{"compound": "an As dangling bond (backed by one As, one Ga and one In) near the interface of Al2O3 on As-terminated In0.5Ga0.5As(001)", "system": "1.3 Å into the In0.5Ga0.5As from interface 1, the upper As-terminated (001) face of In0.5Ga0.5As against Al2O3, total charge 0, reaction: As-H + NH3 → As-NH2 + H2", "method": "r2SCAN+rVV10", "remark": "one path at one site in one model; may include a change elsewhere in the stack; not checked against measurements", "reactant-state energy measured from the neutral passivated site and a gas-phase NH₃ molecule at infinite separation [eV]": -0.97, "relative energy of the transition structure (zero: neutral passivated defect alone + gaseous NH₃) [eV]": 1.09, "EFS relative to isolated neutral passivated site + NH₃(g) [eV]": 0.12}